[r2SCAN] CuCrHfS4 [Imma]: rms displacement along one axis at 298 K (Cu) = 0.102 Å, rms displacement along one axis at 298 K (Cr) = 0.078 Å, rms displacement along one axis at 298 K (Hf) = 0.090 Å, rms displacement along one axis at 298 K (S) = 0.082 Å